orthorhombic Ta-Ru-Co compound Ta₂Ru₃Co₃ (Pmm2, orthorhombic) by DFT-PBEsol -> density of states within about 0.4 eV of the Fermi level 1.126 states/eV per atom
TiCr2 (Fd-3m), Ga substituting for Ti, 1 in 8 by DFT (LDA) -> density of states within about 0.4 eV of the Fermi level 0.809 states/eV per atom
hexagonal hafnium titanium nitride (Hf₅TiN₆) (P6̄m2, hexagonal), neutral Ti vacancy, 48-atom cell by DFT-HSE06 -> density of states within about 0.4 eV of the Fermi level 0.205 states/eV per atom
trigonal Y-Ru-In compound Y₆RuIn₂ (P31m, trigonal), substitutional Ge on the In site, 1 in 6 by TM -> density of states within about 0.4 eV of the Fermi level 1.058 states/eV per atom
tetragonal NpAsTe (P4/nmm, tetragonal), substitutional Sb on the Te site, 25% Sb by DFT-r2SCAN (remark: doubtful: the cell isn't fully relaxed) -> density of states within about 0.4 eV of the Fermi level 0.799 states/eV per atom, spin polarisation near the Fermi level 70.05 %, net spin moment of the cell 14.42 μB, largest spin moment on one atom 3.718 μB
trigonal ZrNb₃CN₃ (P3m1, trigonal) by r2SCAN+D3(BJ) -> density of states within about 0.4 eV of the Fermi level 0.366 states/eV per atom
tetragonal platinum indium germanide (Pt₅InGe) (P4/mmm, tetragonal) by DFT-r2SCAN -> density of states within about 0.4 eV of the Fermi level 0.426 states/eV per atom
WC-type WN, substitutional Se on the N site, 1 in 18 by r2SCAN+rVV10 -> density of states within about 0.4 eV of the Fermi level 0.478 states/eV per atom
tetragonal strontium platinum zinc germanide (Sr₂PtZn₃Ge₄) (P4̄m2, tetragonal), neutral Ge vacancy (site 1 of 3), 30-atom cell by DFT-HSE06 -> density of states within about 0.4 eV of the Fermi level 0.281 states/eV per atom
Ti2NbSi2 (P4/mbm), neutral Nb vacancy, 30-atom cell by DFT-HSE06 -> density of states within about 0.4 eV of the Fermi level 0.441 states/eV per atom
orthorhombic Ca-In-Ga compound Ca₂In₈Ga (Cmmm, orthorhombic), substitutional Sn on the In site (site 3 of 3), 1 in 24 by DFT-HSE06 -> density of states within about 0.4 eV of the Fermi level 0.392 states/eV per atom
Mo5Si3 (C2/c), Li substituting for Si (next to 8 Mo and 2 Si), 1 in 12 by HISS -> density of states within about 0.4 eV of the Fermi level 0.410 states/eV per atom
tetragonal barium iridium platinum germanide (Ba₂IrPt₃Ge₄) (P4̄m2, tetragonal), neutral Pt self-interstitial, 30-atom cell by DFT-r2SCAN -> density of states within about 0.4 eV of the Fermi level 0.452 states/eV per atom
LuY2FeCo8 (R3m) by DFT-r2SCAN -> density of states within about 0.4 eV of the Fermi level 0.824 states/eV per atom, spin polarisation near the Fermi level -54.24 %, largest spin moment on one atom 2.839 μB, energy of mixing from LuY2Fe9 and LuY2Co9 in the R-3m structure -25.86 meV/atom
tetragonal Ba-Zr-Ir compound BaZrIr (P4/nmm, tetragonal), neutral Zr self-interstitial, 24-atom cell by r2SCAN+rVV10 -> density of states within about 0.4 eV of the Fermi level 0.824 states/eV per atom
SrZn4Ge3 (P4/mmm) by DFT-PBEsol -> density of states within about 0.4 eV of the Fermi level 0.227 states/eV per atom
orthorhombic molybdenum phosphide (MoP₂) (Cmc2₁, orthorhombic), substitutional Ti on the Mo site, 1 in 12 by DFT-HSE06 -> density of states within about 0.4 eV of the Fermi level 0.142 states/eV per atom
monoclinic tantalum tungsten molybdenum nitride (TaWMo₂N₄) (C2, monoclinic), neutral Mo vacancy (site 2 of 2), 24-atom cell by mBEEF -> density of states within about 0.4 eV of the Fermi level 0.304 states/eV per atom
hexagonal titanium nickel gallium nitride (Ti₄NiGaN₂) (P6̄m2, hexagonal), substitutional Ge on the Ga site, 1 in 4 by DFT-r2SCAN -> density of states within about 0.4 eV of the Fermi level 0.565 states/eV per atom
MgIr2O6 (P42/mnm) by DFT-r2SCAN -> density of states within about 0.4 eV of the Fermi level 0.481 states/eV per atom
TiCu2Al (Fm-3m), Re substituting for Cu, 1 in 16 by r2SCAN+D3(BJ) -> density of states within about 0.4 eV of the Fermi level 0.391 states/eV per atom
La3SnO2 (I4/mmm), neutral La interstitial, 30-atom cell by optPBE-vdW -> density of states within about 0.4 eV of the Fermi level 0.497 states/eV per atom
orthorhombic ordered Hf₀.₅Zr₁.₅N (Cmmm, orthorhombic), substitutional Nb on the Hf site, 1 in 4 by DFT-HSE06 -> density of states within about 0.4 eV of the Fermi level 0.337 states/eV per atom
tetragonal Ba-Sr-In compound Ba₂SrIn (P4/mmm, tetragonal) by DFT (LDA) -> density of states within about 0.4 eV of the Fermi level 1.155 states/eV per atom